formula	space group	system	theory	remark	result
tetragonal Al3 Cu1 Ru1(110)	I4mm	4.4 Å thin film	BLYP	-	density of states within about 0.2 eV of the Fermi level 0.507 states/eV per atom
tetragonal Ir2 Mo1(001)	I41/amd	5.8 Å thin film	HLE17	-	density of states within about 0.2 eV of the Fermi level 1.599 states/eV per atom
monoclinic Au2 Pd5 Zn2(100)	C2/m	11.2 Å thin film	DFT-PBEsol	-	density of states within about 0.2 eV of the Fermi level 0.535 states/eV per atom
Cu1 Fe2 Zr3	-	(110) thin film, slab thickness of about 9 Å	DFT-r2SCAN	-	density of states within about 0.2 eV of the Fermi level 0.758 states/eV per atom
Cd1 Lu1	-	(110) thin film, slab thickness of about 13 Å	WC	-	density of states within about 0.2 eV of the Fermi level 0.895 states/eV per atom
cubic Ta1 Ti1 W2(110)	F-43m	11.2 Å thin film	DFT-PBEsol	-	density of states within about 0.2 eV of the Fermi level 1.102 states/eV per atom
CoAgCu5	R3m	(11-20) surface, 6.5 Å film	DFT (LDA)	doubtful	density of states within about 0.2 eV of the Fermi level 0.596 states/eV per atom
Pd2NiAu	R-3m	-	DFT-PBEsol	-	density of states within about 0.2 eV of the Fermi level 1.232 states/eV per atom; mean Fermi velocity 2.790 10⁵ m/s; spin polarisation near the Fermi level -68.73 %; largest spin moment on one atom 0.881 μB
Hf2CSi	P63/mmc	(11-20) surface, 6.5 Å film	DFT-PBEsol	doubtful	density of states within about 0.2 eV of the Fermi level 0.582 states/eV per atom
tetragonal Al1 Hf1 Ir2 Sr1(100)	I-4m2	12.7 Å thin film	DFT-r2SCAN	-	density of states within about 0.2 eV of the Fermi level 0.519 states/eV per atom
rhombohedral Co1 Ni4(10-11)	R-3m	4.2 Å thin film	DFT-PBEsol	-	density of states within about 0.2 eV of the Fermi level 1.627 states/eV per atom; spin polarisation near the Fermi level -79.63 %; largest spin moment on one atom 1.827 μB
monoclinic As2 Mo1	C2/m	-	rev-vdW-DF2	-	density of states within about 0.2 eV of the Fermi level 0.365 states/eV per atom
tetragonal Al1 Mo1(100)	P4/nmm	9.6 Å thin film	LDA+SOC	-	density of states within about 0.2 eV of the Fermi level 0.784 states/eV per atom
orthorhombic Au2 Cs1 K2(100)	Cmc21	10.3 Å thin film	r²SCAN+SOC	-	density of states within about 0.2 eV of the Fermi level 0.514 states/eV per atom
tetragonal Bi1 Ca1 Cu1(100)	P4/nmm	11.3 Å thin film	vdW-DF-cx	-	density of states within about 0.2 eV of the Fermi level 0.184 states/eV per atom
tetragonal Al4 Ge2 Rh1 Y2(100)	I4/mmm	6.2 Å thin film	DFT-PBEsol	-	density of states within about 0.2 eV of the Fermi level 0.491 states/eV per atom
tetragonal Au5 In1 Y4(110)	P4/mmm	5.0 Å thin film	HSE03	-	density of states within about 0.2 eV of the Fermi level 0.683 states/eV per atom
rhombohedral Cr3 Te8 Ti1	R-3m	free-standing 2D crystal, 1 monolayer	DFT (LDA)	-	density of states within about 0.2 eV of the Fermi level 0.518 states/eV per atom; spin polarisation near the Fermi level 54.74 %; largest spin moment on one atom 2.679 μB
IrPt	I41/amd	(001) surface, 7.8 Å film	DFT-HSE06	doubtful	density of states within about 0.2 eV of the Fermi level 0.885 states/eV per atom
orthorhombic In1 Ni2 Te1(100)	Pbcm	7.9 Å thin film	DFT-HSE06	doubtful	density of states within about 0.2 eV of the Fermi level 0.434 states/eV per atom
TaNbSi	Fmmm	-	vdW-DF2	-	density of states within about 0.2 eV of the Fermi level 0.629 states/eV per atom
TiTa6Nb2	P-3m1	(11-20) surface, 4.6 Å film	DFT-r2SCAN	-	density of states within about 0.2 eV of the Fermi level 1.413 states/eV per atom
PtCu2Al	F-43m	(110) surface, 8.4 Å film	DFT-PBEsol	doubtful	density of states within about 0.2 eV of the Fermi level 0.294 states/eV per atom
Ni3Cu2Ga	P-3m1	-	DFT-PBEsol	-	density of states within about 0.2 eV of the Fermi level 0.501 states/eV per atom
monoclinic Al4 Cu3 Ir4 Mo1(100)	C2	12.2 Å thin film	DFT-r2SCAN	-	density of states within about 0.2 eV of the Fermi level 0.522 states/eV per atom
monoclinic C3 Nb2 Y2(001)	C2/m	10.9 Å thin film	HISS+SOC	-	density of states within about 0.2 eV of the Fermi level 0.265 states/eV per atom
tetragonal Cr1 Ti2 Zn1(110)	P4/mmm	4.3 Å thin film	DFT-r2SCAN	-	density of states within about 0.2 eV of the Fermi level 1.002 states/eV per atom
monoclinic Cu1 S2 Se3 Y6(010)	C2/m	11.9 Å thin film	DFT-HSE06	-	density of states within about 0.2 eV of the Fermi level 0.224 states/eV per atom
TiRu3RhAl3	P4mm	(110) surface, 8.5 Å film	DFT-r2SCAN	-	density of states within about 0.2 eV of the Fermi level 0.669 states/eV per atom
tetragonal Fe1 In4 Ir5	P4/mmm	-	r²SCAN-L	-	density of states within about 0.2 eV of the Fermi level 0.398 states/eV per atom; spin polarisation near the Fermi level -14.80 %; largest spin moment on one atom 3.104 μB
CrB-type SrGe	-	-	r²SCAN+SOC	-	density of states within about 0.2 eV of the Fermi level 0.307 states/eV per atom; mean Fermi velocity 4.412 10⁵ m/s
tetragonal Ag2 Nb3(110)	I4/mmm	7.1 Å thin film	r²SCAN+D3(BJ)	-	density of states within about 0.2 eV of the Fermi level 0.755 states/eV per atom